formula  symmetry  system  method  remark  result
cubic diamond (carbon)  -  point defect B_i, charge +1  DFT-HSE06  from a small supercell, whose images affect the defect strongly  distance between B and its nearest C neighbour 1.32 Å; radial force constant of the shortest B–C pair 60.6 eV/Å²; B–C distance (2nd to 3rd nearest C atoms) 1.45 Å; B–C stretching force constant for the 2nd to 3rd nearest C atoms 32.4 eV/Å²
4H-SiC  P63mc  interstitial B, 4H polytype, charge +1  DFT-HSE06  from a small supercell, whose images affect the defect strongly  B-C bond length (3 nearest C atoms) 1.74 Å; B–C bond-stretching force constant (3 nearest C neighbours) 4.4 eV/Å²; B-Si bond length (3 nearest Si atoms) 2.20 Å; B–Si bond-stretching force constant (3 nearest Si neighbours) 6.1 eV/Å²; distance from B to each of its 4th through 6th closest Si neighbors 2.27 Å; radial spring constant between boron and the 4th to 6th closest silicon atoms 2.2 eV/Å²